Simulation summary

Within PBEsol on HSE06 geometries, vanadium incorporated on the Si sublattice next to F at an interstitial site in 4H-SiC (4H polytype, charge -1, spin 1/2, on the hexagonal site of Si, about Cs symmetry, nucleus: C with 3 Si at 1.83 to 1.90 Å and 1 V at 2.03 Å, 2.03 Å from the atom with the most spin, mean of 3 alike) (remark: a mean over unlike nuclei or directions) is found to have a ¹³C isotropic hyperfine parameter a_iso of -13.2 MHz, a b(¹³C) (where A∥ = a + 2b) of -0.64 MHz and a site spin magnetisation (Voronoi-cell integration) of -0.012 electrons.